Calculated properties

| compound | space group | method | result |
|---|---|---|---|
| ZrNI (zirconium nitride iodide) | Pmmn | DFT-PBE | mean atomic volume 27.4 Å3/atom |
| SrIrIn$_4$ | Pmma | DFT (r2SCAN) | net spin moment 0.00 μB/atom |